DFT results

## SnGeSi₄ (No. 156), +1.6% uniaxial strain along [0001]
SCAN+rVV10 results
DOS near EF (about ±0.4 eV): 0.087 states/eV per atom

## MnIr5 (P2/m)
LDA results
DOS near EF (about ±0.4 eV): 0.955 states/eV per atom
electron spin polarization in an energy window around EF: 17.61 %
largest on-site spin moment: 2.432 μ_B

## Ta₄AlGe (No. 97)
rSCAN results
DOS near EF (about ±0.4 eV): 0.573 states/eV per atom

## SnAs₃ (No. 25)
PBEsol results
DOS near EF (about ±0.4 eV): 0.407 states/eV per atom
highest zone-center phonon frequency of the computed cell: 193.9 1/cm